Nb2BGe (P63/mmc), Zn substituting for Ge, 1 in 8 | MACE-MPA-0 (machine-learned potential) | substitution energy E_sub 0.94 eV
monoclinic In3Ga3AlSb7 (No. 8), Cd on the In site (site 2 of 3), substituted fraction x = 1/9 | DFT (LDA) (remark: doubtful: it includes the strain energy of another functional's geometry) | substitution energy E_sub 0.45 eV
Y2RuNi (P4/mmm), Hf substituting for Y, 1 in 16 | DFT-PBEsol | substitution energy E_sub -0.49 eV
Ba6PtSb2 (P31m), Ge substituting for Sb, 1 in 6 | DFT-PBEsol | substitution energy E_sub 1.11 eV
monoclinic In2Ga2NSb3 (No. 5), C on the N site, substituted fraction x = 1/4 | PET-OMAD-S (machine-learned potential) | substitution energy E_sub 1.73 eV
tetragonal Mg3Pt12Ag (No. 123), Zn on the Mg site (site 1 of 2), substituted fraction x = 1/6 | SevenNet-l3i5 (machine-learned potential) | substitution energy E_sub 1.01 eV
trigonal Ti3TaGa2N2 (No. 156), Fe on the Ga site (next to 6 Ga and 6 Ti), substituted fraction x = 1/8 | DFT-PBEsol | substitution energy E_sub 1.56 eV
ThCr2Si2-type NpCo2Si2, Ge on the Si site, substituted fraction x = 1/10 | vdW-DF2 (remark: not the ground state; doubtful: it includes the strain energy of another functional's geometry) | substitution energy E_sub 0.54 eV
La4Ni3O8 (I4/mmm), Ge substituting for Ni (site 1 of 2), 1 in 6 | DFT-PBEsol (remark: doubtful: the cells may be in different spin or electronic states, so their differences needn't come from the stated change) | substitution energy E_sub -0.07 eV
rhombohedral Pt3Ag4 (No. 146), Au on the Ag site (site 1 of 2), substituted fraction x = 1/16 | r2SCAN+SOC (remark: doubtful: it includes the strain energy of another functional's geometry) | substitution energy E_sub -0.08 eV
monoclinic USeO5 (No. 11), N on the O site (site 1 of 3), substituted fraction x = 1/20 | mBEEF (remark: doubtful: it includes the strain energy of another functional's geometry) | substitution energy E_sub 4.54 eV
trigonal W2Mo4C5Si (No. 156), Sb on the Si site, substituted fraction x = 1/4 | r2SCAN+SOC (remark: doubtful: it includes the strain energy of another functional's geometry) | substitution energy E_sub 2.51 eV